Q: What does RPBE ΔSCF on r2SCAN+rVV10 geometries give for a Cl atom (in Cl4Ta; bonded to Ta, and to Ta of the surface; one of 2 alike) of the adsorbed product of the step TaCl5 → TaCl4* + Cl* on pristine Ta(110) (coverage 0.81 per nm²) (remark: not checked against measurements; the product may have lower forms)?
A: The ΔE_B(Cl 2p3/2) + Φ(adsorbate-free surface), relative to the average over 5 Cl bonded to Ta in gaseous TaCl5 is -1.97 eV.

Task: estimate the r2SCAN ΔSCF on r2SCAN+rVV10 geometries result for a Cl atom (bonded to Al) of intact adsorbed AlMe2Cl on amorphous SiO2 surface with F at an areal density of 4.1 atoms/nm² (coverage 0.69 per nm²) (remark: not checked against measurements; one small patch, and a learned potential made the glass; the surface is metastable, as it has a lower form; at best metastable, as a reacted form is lower).
Answer: core-level Cl 2p3/2 binding-energy shift relative to Cl bonded to Al in gaseous AlMe2Cl -0.90 eV, initial-state part of the Cl 2p3/2 shift (relative to Cl bonded to Al in gaseous AlMe2Cl) -0.10 eV and final-state (screening) part of the Cl 2p3/2 shift (relative to Cl bonded to Al in gaseous AlMe2Cl) -0.80 eV

Q: What does HSE06 ΔSCF on r2SCAN+rVV10 geometries give for a Cl atom (bonded to Si, and to Zr of the surface; one of 3 alike) of intact adsorbed Si2Cl6 on pristine (-111) facet of m-ZrO2 (coverage 0.75 per nm²) (remark: not checked against measurements; at best metastable, as a reacted form is lower)?
A: The Cl 2p3/2 binding energy shift relative to Cl bonded to Si in gas-phase Si2Cl6 is -1.80 eV.

Q: What does r2SCAN ΔSCF on r2SCAN+rVV10 geometries give for a Cl atom (bonded to Si, and to Ti of the surface; one of 2 alike) of intact adsorbed SiCl2 on clean (100) surface of TiN (coverage 0.86 per nm²) (remark: not checked against measurements)?
A: The ΔBE(Cl 2p3/2) vs. Cl bonded to Si in SiCl2(g) (adsorbate-free surface work function Φ added) is -3.42 eV, the Cl 2p3/2 BE shift, initial-state part (adsorbate-free surface WF added, reference: Cl bonded to Si in gas-phase SiCl2) is -0.95 eV and the electronic relaxation part of the work-function-corrected chlorine 2p3/2 XPS shift vs. Cl attached to Si in SiCl2 vapour (Φ of the adsorbate-free surface added) is -2.47 eV.

Q: What does PBEsol ΔSCF on r2SCAN+rVV10 geometries give for a Cl atom (in Cl3Si; bonded to Si, and to Cu of the surface) of reacted SiCl4 (split into Cl3Si (on Cu and O) and Cl (on Cu)) on clean (111) surface of Cu2O (coverage 0.81 per nm²) (remark: not checked against measurements; another termination may be more stable; the surface is metastable, as it has a lower form; includes a rearrangement of the slab; other products may be lower; less sure, as electrons probably drifted into a level that the hole pulls down)?
A: The Cl 2p3/2 binding energy shift relative to Cl bonded to Si in gas-phase SiCl4 is -0.88 eV.

Task: estimate the HSE06 ΔSCF on r2SCAN+rVV10 geometries result for a Cl atom (bonded to Al of the surface; accepting an H bond from O) of reacted SiH2Cl2 (split into ClH3OSi (with OH from the slab, with no bond to the surface) and Cl (on Al)) on hydroxyl-covered α-Al2O3(0001) bearing 5.1 bridging and 5.1 terminal OH per nm² (coverage 0.73 per nm²) (remark: not checked against measurements; other products may be lower).
Answer: Cl 2p3/2 binding energy shift relative to Cl bonded to Si in gas-phase SiH2Cl2 -1.85 eV

Task: estimate the HSE06 ΔSCF on r2SCAN+rVV10 geometries result for a Cl atom (bonded to In, and to Hf of the surface; one of 2 alike) of intact adsorbed InCl3 on hydroxylated (-111) face of monoclinic-phase HfO2 bearing 2.3 terminal and 2.3 bridging OH groups per square nanometer (coverage 0.76 per nm²) (remark: not checked against measurements).
Answer: Cl 2p3/2 binding energy shift relative to Cl bonded to In in gas-phase InCl3 -2.17 eV

Q: What does PBEsol ΔSCF on r2SCAN+rVV10 geometries give for a Cl atom (bonded to Si; one of 2 alike) of intact adsorbed SiCl2 on (OH + H)/Si(100)-(2×1) (one pair per dimer, all OH on one side of the row) (coverage 0.85 per nm²) (remark: not checked against measurements; the surface is metastable, as it has a lower form; at best metastable, as a reacted form is lower)?
A: The Cl 2p3/2 binding energy shift relative to Cl bonded to Si in gas-phase SiCl2 is -2.89 eV.

Q: What does HSE06 ΔSCF on r2SCAN+rVV10 geometries give for a Cl atom (bonded to Mo, and to C of the surface) of intact adsorbed MoO2Cl2 on unpassivated diamond (100) 2×1 with symmetric dimers (coverage 0.99 per nm²) (remark: not checked against measurements; partly dissociated, with a bond stretched by over 18%)?
A: The Cl 2p3/2 binding energy shift relative to Cl bonded to Mo in gas-phase MoO2Cl2 is -0.94 eV.